{"compound": "SrNi5Si2", "space_group": "Immm", "method": "r2SCAN", "3d orbital population per Ni atom (occupied states)": 8.9, "Ni 3d-band center vs. EF (occupied states) [eV]": -2.06, "3p orbital population per Si atom (occupied states)": 3.2, "Si 3p-band center vs. EF (occupied states) [eV]": -4.05}
{"compound": "Fe3Si", "space_group": "P63/mmc", "method": "r2SCAN", "3d orbital population per Fe atom (occupied states)": 6.8, "Fe 3d-band center vs. EF (occupied states) [eV]": -2.76, "3p orbital population per Si atom (occupied states)": 3.3, "Si 3p-band center vs. EF (occupied states) [eV]": -4.71}
{"compound": "Fr4Mn3F10", "space_group": "I4/mmm", "method": "r2SCAN+U", "3d orbital population per Mn atom (occupied states)": 5.1, "occupied Mn 3d band centre relative to the VBM [eV]": -1.75, "2p orbital population per F atom (occupied states)": 5.8, "occupied F 2p band centre relative to the VBM [eV]": -3.34}
{"compound": "RaPb5S6", "space_group": "C2/m", "method": "r2SCAN+rVV10", "6s orbital population per Pb atom (occupied states)": 1.9, "occupied Pb 6s band centre relative to the VBM [eV]": -7.03, "6p orbital population per Pb atom (occupied states)": 1.5, "3p orbital population per S atom (occupied states)": 4.8, "occupied S 3p band centre relative to the VBM [eV]": -2.15}
{"compound": "ZrPt7Si2", "space_group": "I4/mmm", "method": "r2SCAN", "4d orbital population per Zr atom (occupied states)": 2.9, "Zr 4d-band center vs. EF (occupied states) [eV]": -3.95, "5d orbital population per Pt atom (occupied states)": 9.0, "Pt 5d-band center vs. EF (occupied states) [eV]": -4.07, "3p orbital population per Si atom (occupied states)": 2.8, "Si 3p-band center vs. EF (occupied states) [eV]": -5.56}
{"compound": "Ti3Nb3Ge2Si", "space_group": "P-62m", "method": "r2SCAN", "3d orbital population per Ti atom (occupied states)": 2.9, "Ti 3d-band center vs. EF (occupied states) [eV]": -2.12, "4d orbital population per Nb atom (occupied states)": 4.4, "Nb 4d-band center vs. EF (occupied states) [eV]": -2.34, "4s orbital population per Ge atom (occupied states)": 1.3, "Ge 4s-band center vs. EF (occupied states) [eV]": -9.69}
{"compound": "Fe3Pt4Ga", "space_group": "Pmmm", "method": "r2SCAN", "3d orbital population per Fe atom (occupied states)": 6.5, "Fe 3d-band center vs. EF (occupied states) [eV]": -3.50, "5d orbital population per Pt atom (occupied states)": 9.0, "Pt 5d-band center vs. EF (occupied states) [eV]": -3.94, "4s orbital population per Ga atom (occupied states)": 1.3, "Ga 4s-band center vs. EF (occupied states) [eV]": -7.38}
{"compound": "Mo3Zn3N", "space_group": "Fd-3m", "method": "r2SCAN", "4d orbital population per Mo atom (occupied states)": 5.3, "Mo 4d-band center vs. EF (occupied states) [eV]": -2.93, "3d orbital population per Zn atom (occupied states)": 9.9, "Zn 3d-band center vs. EF (occupied states) [eV]": -7.97, "2p orbital population per N atom (occupied states)": 4.0, "N 2p-band center vs. EF (occupied states) [eV]": -6.64}
{"compound": "C3H10CdCl3N", "space_group": "Pnma", "method": "r2SCAN+rVV10", "2p orbital population per N atom (occupied states)": 2.9, "occupied N 2p band centre relative to the VBM [eV]": -5.98, "1s orbital population per H atom (occupied states)": 0.6, "occupied H 1s band centre relative to the VBM [eV]": -4.49, "4d orbital population per Cd atom (occupied states)": 10, "occupied Cd 4d band centre relative to the VBM [eV]": -6.26}
{"compound": "LiI·H2O", "space_group": "Pmma", "method": "r2SCAN+rVV10", "2p orbital population per O atom (occupied states)": 5.1, "occupied O 2p band centre relative to the VBM [eV]": -5.81, "1s orbital population per H atom (occupied states)": 0.4, "occupied H 1s band centre relative to the VBM [eV]": -8.25, "5p orbital population per I atom (occupied states)": 5.7, "occupied I 5p band centre relative to the VBM [eV]": -1.18}
{"compound": "PrCuSb2", "space_group": "P4/nmm", "method": "r2SCAN", "5p orbital population per Sb atom (occupied states)": 3.6, "Sb 5p-band center vs. EF (occupied states) [eV]": -2.95}
{"compound": "MnSc2Se2S2", "space_group": "Cm", "method": "r2SCAN", "3d orbital population per Mn atom (occupied states)": 5.3, "occupied Mn 3d band centre relative to the VBM [eV]": -3.00, "3d orbital population per Sc atom (occupied states)": 1.6, "4p orbital population per Se atom (occupied states)": 4.8, "occupied Se 4p band centre relative to the VBM [eV]": -2.41, "3p orbital population per S atom (occupied states)": 4.9}
{"compound": "CaIrPtGe2", "space_group": "I-4m2", "method": "r2SCAN", "5d orbital population per Ir atom (occupied states)": 8.2, "Ir 5d-band center vs. EF (occupied states) [eV]": -3.40, "5d orbital population per Pt atom (occupied states)": 9.0, "Pt 5d-band center vs. EF (occupied states) [eV]": -4.49, "4s orbital population per Ge atom (occupied states)": 1.5, "Ge 4s-band center vs. EF (occupied states) [eV]": -9.80}
{"compound": "C22H18O6", "space_group": "C2", "method": "r2SCAN+rVV10", "2p orbital population per C atom (occupied states)": 2.7, "occupied C 2p band centre relative to the VBM [eV]": -4.98, "1s orbital population per H atom (occupied states)": 0.7, "occupied H 1s band centre relative to the VBM [eV]": -5.54, "2p orbital population per O atom (occupied states)": 4.4, "occupied O 2p band centre relative to the VBM [eV]": -3.83}
{"compound": "Na2PO3F", "space_group": "P2_12_12_1", "method": "r2SCAN", "3p orbital population per P atom (occupied states)": 1.1, "occupied P 3p band centre relative to the VBM [eV]": -4.50, "2p orbital population per O atom (occupied states)": 5.1, "occupied O 2p band centre relative to the VBM [eV]": -2.15, "2p orbital population per F atom (occupied states)": 5.6, "occupied F 2p band centre relative to the VBM [eV]": -5.33}
{"compound": "ScNi3Si2", "space_group": "P6/mmm", "method": "r2SCAN", "3d orbital population per Sc atom (occupied states)": 1.9, "Sc 3d-band center vs. EF (occupied states) [eV]": -2.45, "3d orbital population per Ni atom (occupied states)": 8.9, "Ni 3d-band center vs. EF (occupied states) [eV]": -2.63, "3p orbital population per Si atom (occupied states)": 3.1, "Si 3p-band center vs. EF (occupied states) [eV]": -4.55}
{"compound": "La2RuGa6", "space_group": "Fm-3m", "method": "r2SCAN", "4s orbital population per Ga atom (occupied states)": 1.1, "Ga 4s-band center vs. EF (occupied states) [eV]": -6.12, "4p orbital population per Ga atom (occupied states)": 1.9, "Ga 4p-band center vs. EF (occupied states) [eV]": -2.91}
{"compound": "Pt3In", "space_group": "P6_3/mmc", "method": "r2SCAN", "5d orbital population per Pt atom (occupied states)": 9.0, "Pt 5d-band center vs. EF (occupied states) [eV]": -3.11, "5s orbital population per In atom (occupied states)": 1.1, "In 5s-band center vs. EF (occupied states) [eV]": -6.70, "5p orbital population per In atom (occupied states)": 2.1, "In 5p-band center vs. EF (occupied states) [eV]": -4.53}
{"compound": "Sc3AgO", "space_group": "Pm-3m", "method": "r2SCAN", "3d orbital population per Sc atom (occupied states)": 1.8, "Sc 3d-band center vs. EF (occupied states) [eV]": -1.52, "4d orbital population per Ag atom (occupied states)": 9.7, "Ag 4d-band center vs. EF (occupied states) [eV]": -4.74, "2p orbital population per O atom (occupied states)": 4.9, "O 2p-band center vs. EF (occupied states) [eV]": -6.86}
{"compound": "UIrAl", "space_group": "P-62m", "method": "r2SCAN", "3p orbital population per Al atom (occupied states)": 1.9, "Al 3p-band center vs. EF (occupied states) [eV]": -3.12}
{"compound": "MgBeS2", "space_group": "I-42d", "method": "r2SCAN", "3p orbital population per S atom (occupied states)": 5.0, "occupied S 3p band centre relative to the VBM [eV]": -1.92}
{"compound": "K3Bi2PuSe6", "space_group": "C2/m", "method": "r2SCAN+rVV10", "5f orbital population per Pu atom (occupied states)": 5.3, "occupied Pu 5f band centre relative to the VBM [eV]": -0.55, "4p orbital population per Se atom (occupied states)": 4.8, "occupied Se 4p band centre relative to the VBM [eV]": -2.31}
{"compound": "KAcO2", "space_group": "R-3m", "method": "r2SCAN", "3p orbital population per K atom (occupied states)": 5.9, "occupied K 3p band centre relative to the VBM [eV]": -12.74, "6d orbital population per Ac atom (occupied states)": 1.1, "occupied Ac 6d band centre relative to the VBM [eV]": -1.41, "5f orbital population per Ac atom (occupied states)": 0.4, "occupied Ac 5f band centre relative to the VBM [eV]": -0.91}
{"compound": "La2Zn3Si", "space_group": "Fmmm", "method": "r2SCAN", "5d orbital population per La atom (occupied states)": 2.6, "La 5d-band center vs. EF (occupied states) [eV]": -1.93, "4f orbital population per La atom (occupied states)": 0.2, "La 4f-band center vs. EF (occupied states) [eV]": -1.46, "3d orbital population per Zn atom (occupied states)": 9.9, "Zn 3d-band center vs. EF (occupied states) [eV]": -7.38}
{"compound": "C6H18Cl4MnN2", "space_group": "P2_1/c", "method": "r2SCAN+rVV10", "2p orbital population per C atom (occupied states)": 3.0, "occupied C 2p band centre relative to the VBM [eV]": -5.49, "3p orbital population per Cl atom (occupied states)": 5.7, "occupied Cl 3p band centre relative to the VBM [eV]": -2.46}
{"compound": "KMnAmWO6", "space_group": "P2_1", "method": "r2SCAN+U", "5f orbital population per Am atom (occupied states)": 6.2, "occupied Am 5f band centre relative to the VBM [eV]": -0.65, "5d orbital population per W atom (occupied states)": 3.0, "occupied W 5d band centre relative to the VBM [eV]": -5.86, "2p orbital population per O atom (occupied states)": 4.9, "occupied O 2p band centre relative to the VBM [eV]": -3.97}
{"compound": "Cu2AlSe2S", "space_group": "Cc", "method": "r2SCAN", "3d orbital population per Cu atom (occupied states)": 9.7, "Cu 3d-band center vs. EF (occupied states) [eV]": -2.17, "3p orbital population per Al atom (occupied states)": 1.6, "4p orbital population per Se atom (occupied states)": 4.8, "Se 4p-band center vs. EF (occupied states) [eV]": -3.34, "3p orbital population per S atom (occupied states)": 4.8}
{"compound": "Sr3Zn2In2Ge4", "space_group": "P-3m1", "method": "r2SCAN", "3d orbital population per Zn atom (occupied states)": 10, "Zn 3d-band center vs. EF (occupied states) [eV]": -7.75, "5s orbital population per In atom (occupied states)": 1.0, "In 5s-band center vs. EF (occupied states) [eV]": -6.52, "5p orbital population per In atom (occupied states)": 1.8, "In 5p-band center vs. EF (occupied states) [eV]": -4.46}
{"compound": "Cs3PrPm2S6", "space_group": "C2/m", "method": "r2SCAN+rVV10", "5p orbital population per Cs atom (occupied states)": 6.0, "occupied Cs 5p band centre relative to the VBM [eV]": -7.78, "5d orbital population per Pr atom (occupied states)": 1.8, "5d orbital population per Pm atom (occupied states)": 1.8, "3p orbital population per S atom (occupied states)": 4.9, "occupied S 3p band centre relative to the VBM [eV]": -1.19}
{"compound": "C6H4BCl3N2Se", "space_group": "C2/m", "method": "r2SCAN+rVV10", "2p orbital population per C atom (occupied states)": 2.8, "occupied C 2p band centre relative to the VBM [eV]": -4.94, "1s orbital population per H atom (occupied states)": 0.7, "occupied H 1s band centre relative to the VBM [eV]": -5.69, "2p orbital population per B atom (occupied states)": 1.3, "occupied B 2p band centre relative to the VBM [eV]": -5.08}
{"compound": "C26H26S2", "space_group": "P-1", "method": "r2SCAN+rVV10", "2p orbital population per C atom (occupied states)": 3.1, "1s orbital population per H atom (occupied states)": 0.7, "occupied H 1s band centre relative to the VBM [eV]": -5.80, "3p orbital population per S atom (occupied states)": 4.0, "occupied S 3p band centre relative to the VBM [eV]": -3.92}
{"compound": "BaAgP", "space_group": "P213", "method": "r2SCAN+rVV10", "5p orbital population per Ba atom (occupied states)": 6.0, "occupied Ba 5p band centre relative to the VBM [eV]": -13.40, "4d orbital population per Ag atom (occupied states)": 9.8, "occupied Ag 4d band centre relative to the VBM [eV]": -4.63, "3p orbital population per P atom (occupied states)": 4.6, "occupied P 3p band centre relative to the VBM [eV]": -2.10}